Computed values

a 6-atom Ag cluster on monolayer h-BN, unreacted with the surface / rev-vdW-DF2 (remark: the same calculation in r2SCAN+rVV10 missed its lab check) / energy of the heaped or upright form less the flat-lying form 0.19 eV
Ta5 cluster adsorbed on the bare (100) surface of distorted cubic TaN, unreacted with the surface / DFT-PBEsol (remark: the same calculation in r2SCAN+rVV10 missed its lab check; rests on an intact structure that is metastable against reacting with the surface; a soft, vacancy-free slab, unlike the real crystal) / energy of the heaped or upright form less the flat-lying form 0.30 eV
6-atom molybdenum nucleus on the clean ZrN(100) surface, unreacted with the surface / DFT-PBEsol (remark: the same calculation in r2SCAN+rVV10 missed its lab check) / energy of the heaped or upright form less the flat-lying form -0.32 eV
a 3-atom W cluster on TiN(111), with a full layer of O in the places of the next N, unreacted with the surface / r2SCAN+rVV10 (remark: this method missed its lab check; rests on an intact structure that is metastable against reacting with the surface; an idealized termination) / energy of the heaped or upright form less the flat-lying form 0.37 eV
Al6/Ti(0001), unreacted with the surface / r2SCAN+rVV10 (remark: this method missed its lab check; a larger cell may hold a lower, longer shape; rests on an intact structure that is metastable against reacting with the surface; the slab's magnetism may be an artefact) / energy of the heaped or upright form less the flat-lying form 0.27 eV
a 3-atom Bi cluster on bare α-Al2O3(0001), unreacted with the surface / r2SCAN+rVV10 (remark: this method missed its lab check; the flat form isn't level) / energy of the heaped or upright form less the flat-lying form 0.89 eV
4-atom molybdenum nucleus on the clean TiC(100) surface, unreacted with the surface / DFT-PBEsol (remark: the same calculation in r2SCAN+rVV10 missed its lab check) / energy of the heaped or upright form less the flat-lying form 3.02 eV
a 3-atom Cu cluster on hydroxylated monoclinic HfO2(-111), with 2.3 terminal OH and 2.3 bridging OH per nm², unreacted with the surface / r2SCAN+rVV10 (remark: this method missed its lab check) / energy of the heaped or upright form less the flat-lying form 0.47 eV
2-atom W cluster supported on α-cristobalite SiO2(101) with a single-silanol density of 4.9 nm⁻², unreacted with the surface / HSE06+D3(BJ)//r2SCAN+rVV10 (remark: the same calculation in r2SCAN+rVV10 missed its lab check; may include a change of the surface itself; rests on an intact structure that is metastable against reacting with the surface) / energy of the heaped or upright form less the flat-lying form -0.26 eV
Mn4/Cu(111), unreacted with the surface / DFT-PBEsol (remark: the same calculation in r2SCAN+rVV10 missed its lab check) / energy of the heaped or upright form less the flat-lying form 0.96 eV
Zn6/W(110), unreacted with the surface / RPBE (remark: the same calculation in r2SCAN+rVV10 missed its lab check; a larger cell may hold a lower, longer shape) / energy of the heaped or upright form less the flat-lying form 0.93 eV
a 6-atom Nb cluster on Ru(0001), unreacted with the surface / DFT-PBEsol (remark: the same calculation in r2SCAN+rVV10 missed its lab check; a larger cell may hold a lower, longer shape) / energy of the heaped or upright form less the flat-lying form 1.45 eV